DFT results

RbKNb2O6 (space group I4mm, No. 107) / r2SCAN (remark: doubtful: the cell and its end members may not have kept one structure) / energy relative to the composition-weighted average of KNbO3 and RbNbO3 in their P4mm forms: 9.008 meV/atom